Within MS0, AuCuY2 (Fm-3m) (on the lattice of Y2CuGa) is found to have a D(E) averaged from about 0.2 eV below to about 0.2 eV above EF of 0.530 states/eV per atom and a mean Fermi velocity ⟨vF⟩ of 4.915 10⁵ m/s. AlCuMo6 (Pm-3) was studied in vdW-DF-cx, where its atomic volume equals 15 Å³/atom. Within PET-OMat-S (machine-learned potential), Co2NiPt2Cu (I4/mmm) is found to have a B0 of 176 GPa. Al3ZnSc3Si2 (P-62m) was studied in PET-OMat-S (machine-learned potential), where its atomic volume equals 17 Å³/atom. Within HSE06 hybrid DFT, Ni2TaGe3 (P4/mmm) is found to have a D(E) averaged from about 0.4 eV below to about 0.4 eV above EF of 0.367 states/eV per atom. hexagonal lanthanum sesquioxide (+1.2% shear strain between [0001] and [11-20]) was studied in GW (G0W0@r2SCAN), where its calculated Eg (direct) equals 5.843 eV. When La2O3 (C-form, Ia-3) is measured, the optical gap is 5.6 eV (film, onset of strong absorption, UV absorption edge). InWO4 (Cmmm) was studied in r2SCAN meta-GGA, where its longest In bond length in the first coordination shell equals 2.157 Å. Within DFT (PBEsol), RbC2N2Br (C2/m) (-0.75% biaxial strain in the (001) plane) is found to have an atomic volume of 28 Å³/atom.